First-principles data

Q: What does r2SCAN + transition-state theory give for oxygen vacancy in amorphous In–Ga–O (In:Ga = 3:1) (mean of the values at the individual sites) (remark: a learned potential made the glass; not checked against measurements; leaves out hops that are too fast for the theory, which lowers the mean)?
A: The log10 k_hop(100 °C) in s⁻¹, minimum-E_m vacancy jump, vacancy charge +2 is 5.9.

Task: estimate the HSE06 + transition-state theory with r2SCAN prefactors result for interstitial Cl in amorphous In-Zn oxide (In:Zn = 5:1) (mean over sites) (remark: a learned potential made the glass; not checked against measurements; a lower hop is often missed; one hop doesn't show how mobile it is).
Answer: log₁₀ of the minimum-barrier Cl site-to-site hop rate (per s), charge -1, at 100 °C -4.5, log₁₀ of the minimum-barrier Cl site-to-site hop rate (per s), charge -1, at 250 °C 0.5 and log₁₀ of the minimum-barrier Cl site-to-site hop rate (per s), charge -1, at 400 °C 3.2

Q: What does HSE06 (relaxed in HSE06) + transition-state theory with r2SCAN prefactors give for an O vacancy in amorphous In-Ga oxide (In:Ga = 1:2) (mean over sites) (remark: a learned potential made the glass; not checked against measurements; leaves out hops that are too fast for the theory, which lowers the mean)?
A: The log10 k_hop(100 °C) in s⁻¹, minimum-E_m vacancy jump, vacancy charge +2 is 2.5, the log10 k_hop(250 °C) in s⁻¹, minimum-E_m vacancy jump, vacancy charge +2 is 5.3 and the log10 k_hop(400 °C) in s⁻¹, minimum-E_m vacancy jump, vacancy charge +2 is 7.0.

Q: What does DD-PBE0 + transition-state theory with r2SCAN prefactors give for a V_O filled by one H in amorphous In-W-O, In:W = 14:1 (mean of the values at the individual sites) (remark: a learned potential made the glass; not checked against measurements; only 4 of 12 sites gave a value; in r2SCAN it would probably ionise first at some sites)?
A: The log10 of the lowest-barrier hop's rate per second (charge +1, the O about the H rearrange, at 100 °C) is 6.8, the log10 of the lowest-barrier hop's rate per second (charge +1, the O about the H rearrange, at 250 °C) is 8.6 and the log10 of the lowest-barrier hop's rate per second (charge +1, the O about the H rearrange, at 400 °C) is 9.6.